| compound | symmetry | system | method | remark | result |
|---|---|---|---|---|---|
| CdMgSe2(10-10) slab | P6_3mc | 7.5-Å-thick slab | PET-OMAD-S (machine-learned potential) | - | surface energy σ 0.44 J m-2 |
| Sr4Sb4Bi3P | I4mm | - | LAK | - | DOS within ~0.4 eV of EF 0.309 states/eV per atom |
| NbMo2TiS8 | P3m1 | substitutional Sb on the Mo site (SbMo) (site 2 of 2), substituted fraction x = 1/6 | SCAN | doubtful: it includes the strain energy of another functional's geometry | energy of substitution 4.79 eV |
| HfGeO4 | Cmmm | neutral O vacancy defect (VO) (next to 1 Ge and 2 Hf), (010) biaxial strain ε = -0.8% (indexed on the ordered crystal's axes), 24 atoms per cell, elemental reference states | RPBE | doubtful: it includes the strain energy of another functional's geometry | ΔEf 4.36 eV |
| CuCr2S4 | I41/amd | neutral Cr vacancy, 28-atom cell, from the pure elements | GGA-PBE | - | ΔEf 3.67 eV |
| ZrTi2 | P-6m2 | (11-20) surface, 9.4 Å film | GGA-PBEsol | - | DOS within ~0.2 eV of EF 1.551 states/eV per atom |
| alpha-cristobalite SiO2 | - | neutral Si vacancy defect (VSi), oxygen-rich, 24 atoms/cell | GGA-PBE | - | ΔEf 7.27 eV |
| VPBr | P3m1 | 2D form, 1-layer | optB88-vdW | - | net magnetic moment μ 0.33 μB/atom |
| ZnNiLa | P31m | substitutional Fe on the Ni site (FeNi) (6-fold site), substituted fraction x = 1/9 | AM05 | - | DOS within ~0.4 eV of EF 0.723 states/eV per atom; spin polarization near the Fermi level -5.76 %; cell spin magnetic moment 1.582 μ_B; maximum spin magnetic moment on a single atom 1.909 μ_B |
| NiSi2 | Fm-3m | - | GGA-PBE | - | DOS within ~0.4 eV of EF 0.293 states/eV per atom |
| Ta3Zr4HfS16 | P3m1 | - | PBE+D3(BJ) | - | formation enthalpy -1.44 eV atom⁻¹ |
| Pd3BiSbSe2 | C2/m | - | PW91 | - | calculated electronic band gap 0.00 eV |